Simulation summary

Q: What does HSEsol give for the (112̄0) surface plane of GeSi₂Sn [P3m1] (6.2 Å film, hydrogen-capped)?
A: The ionization potential (IP) is 5.50 eV.

Q: What does GGA-PBE give for a (110) film of CsCl (about 8 Å thick)?
A: The ionization potential (IP) is 5.40 eV.

Q: What does DFT-LDA give for a 2D sheet of GaInSe₂ (remark: doubtful)?
A: The ionization potential (IP) is 5.49 eV.

Task: estimate the SCAN result for a 2D sheet of HgPbTe₂ [R3m] (1 layer).
Answer: ionization potential (IP) 5.29 eV

Task: estimate the GGA-PBEsol result for Sb_Bi⁰ in a sheet of BiSbSeTe₂ (35-atom cell) (remark: doubtful).
Answer: ionization potential (IP) 4.35 eV

Task: estimate the r²SCAN+D3(BJ) result for a 2D sheet of BiSb₃Se₄Te₂ [Pm] (1 layer).
Answer: ionization potential (IP) 5.76 eV

Q: What does optB88-vdW give for a 2D sheet of PdSeO₃ (palladium selenite) [P2₁/m] (1 layer)?
A: The ionization potential (IP) is 5.35 eV.

Q: What does GGA-PBEsol give for the (100) surface plane of As₃GaIn₂ [I4̄m2] (4.2 Å film)?
A: The ionization potential (IP) is 5.06 eV.